Simulation summary

Calculations on antisite disorder in PtAl (P213) (long-range order parameter 0.00, where 1 is ordered and 0 random, atoms at rest, averaged over directions) with PBEsol + Kubo-Greenwood (remark: not checked against measurements; the lattice partly rebuilt itself on relaxing; a cell changed shape, which a film might not allow; not fully relaxed) yield a residual resistivity ρ0 of 133 uOhm cm.

With r2SCAN, we obtain for an interstitial H atom close to the interface of a-Al2O3 with bixbyite-type In2O3(001) (depth 2.6 Å in bixbyite In2O3 (from interface 2), 1 O neighbours at q = +1, 1 In neighbours at q = -1) (remark: one site in one model; a metastable level in HSE06; the same calculation in HSE06 missed its lab check) a 0/-1 thermodynamic transition level with respect to the VBM of bixbyite In2O3 of 1.53 eV.

With PBEsol on r2SCAN geometries, we obtain for interstitial Re in TiSi2 (Cmcm) (remark: not checked against measurements) a heat of solution of Re from bulk rhenium of 3.02 eV.

With DD-PBE0 on HSE06 geometries, we obtain for the complex formed by a Hf-for-La substitution and a La vacancy in hexagonal lanthanum(III) oxide (q = -3, S = 1/2, approximately C1 symmetry) (remark: not fully relaxed; probably depends on the cell's size) a total spin population on the Hf atoms of 0.01 electrons, a total spin population on the La atoms of 0.51 electrons and a total spin population on the O atoms of 0.48 electrons.

With ωB97X-D3(BJ), we obtain for an intermediate in the gas-phase exchange of ligands between TaH(CH3)3Cl and BH3 to give TaH2(CH3)3 and BH2Cl (singlet, with both the reactant and the product bonds) an entropy with respect to the infinitely separated reactants (298 K, 1 bar) of -159.1 J/(mol K), an additional inter-reactant Ta–B bond distance of 2.38 Å, a Mayer bond order of the additional Ta–B bond between the two reactants of 0.39, an additional inter-reactant Ta–H bond distance of 2.18 Å, a Mayer bond order of the additional Ta–H bond between the two reactants of 0.22 and a Hirshfeld partial charge summed over the first reactant's atoms of 0.11 e.

Calculations on an ordered monolayer of the carboxylic acid C13H26O2 (R-COOH → RCOO* + H*, R = dodecyl, H* on a surface anion) on pristine (110) surface of rutile GeO2 with rev-vdW-DF2 (remark: this kind of calculation missed its lab check; sensitive to the slab's thickness; at one density or more, protons moved, so the layer isn't quite the equation's product) yield a packing density with the lowest energy per molecule among 2.8, 3.74 and 4.2 of 3.74 molecules/nm².

With DD-PBE0 on HSE06 geometries, we obtain for the complex formed by a Ge-for-Al substitution and an Y-for-Al substitution in alpha-aluminium oxide (charge 0, spin 1/2, about C3 symmetry, nucleus: Y with 6 O at 2.07 to 2.27 Å, part of the defect, 2.98 Å from the atom with the most spin) (remark: this charge is never the stable one; the isotropic part lacks core polarization) a ⁸⁹Y Fermi contact coupling a_iso of 1.96 MHz and an Y-89 axial HFCC b (A∥ = a_iso + 2b) of -0.10 MHz.

Calculations on Ba on In's site in ZnInGaO4 (R3m) (ordered model, charge -1, no free-carrier scattering, 1e20 defects/cm³) with PBEsol (partly with r2SCAN force constants) + T-matrix and Boltzmann transport (remark: the same calculation in r2SCAN missed its lab check on dopants that give free carriers; the defect's scattering is probably a little low; the real, disordered material conducts heat much less well) yield an average rate of phonon scattering by defects at 0.5 THz from bond-stiffness changes alone of 0.022 ns⁻¹, an average rate of phonon scattering by defects at 1 THz from bond-stiffness changes alone of 0.41 ns⁻¹, an average rate of phonon scattering by defects at 1.5 THz from bond-stiffness changes alone of 20 ns⁻¹, an average rate of phonon scattering by defects at 2 THz from bond-stiffness changes alone of 5.9 ns⁻¹, an average rate of phonon scattering by defects at 3 THz from bond-stiffness changes alone of 41 ns⁻¹ and an average rate of phonon scattering by defects at 4 THz from bond-stiffness changes alone of 45 ns⁻¹.